Simulation summary

Calculations on CuAu-type NaBi with DFT (PBEsol) yield a temperature coefficient of the phonon-limited resistivity at 300 K of 0.34 % per K.